PdHgPb<sub>4</sub> (I422, tetragonal), -2% uniaxial strain along [001] by rSCAN → calculated energy band gap 0.0 eV
Hf3Ta3C4 (P-3m1), at 5 GPa by PBEsol → cell volume per atom 14 Å^3/atom